Within PW91, Co₃PtSi₈ [Cmmm] (at 4 gigapascals) is found to have a mean density of states in a window of roughly ±0.4 eV centred on E_F of 0.283 states/eV per atom.

Within PBE, HfFe [P6̄m2] is found to have a mean density of states in a window of roughly ±0.4 eV centred on E_F of 0.957 states/eV per atom and a maximum local spin moment of 1.452 μ_B.

Ti₄Nb₄C₅ [Cm] was studied in r2SCAN, where its mean density of states in a window of roughly ±0.4 eV centred on E_F equals 0.433 states/eV per atom.

TaNb₅N₆ [P6̄2m] (under biaxial strain of +1.6% in the (0001) plane, other dimensions fixed) was studied in PBEsol, where its mean density of states in a window of roughly ±0.4 eV centred on E_F equals 0.222 states/eV per atom, its elastic strain energy equals 13.05 meV atom⁻¹ and its mean in-plane stress (negative in compression) equals 12.62 GPa.

Ru₂Co₂Cu₃Al₇ [P4mm] was studied in AM05, where its mean density of states in a window of roughly ±0.4 eV centred on E_F equals 0.411 states/eV per atom and its maximum local spin moment equals 0.001 μ_B.

Within optB88-vdW, Ir5Rh [Pmm2] is found to have a mean density of states in a window of roughly ±0.4 eV centred on E_F of 1.320 states/eV per atom.

NiCuIn₂ [P2/m] was studied in PBE, where its mean density of states in a window of roughly ±0.4 eV centred on E_F equals 0.359 states/eV per atom.

W₃TaSe₃Te₅ [Pm] was studied in LDA, where its mean density of states in a window of roughly ±0.4 eV centred on E_F equals 0.336 states/eV per atom.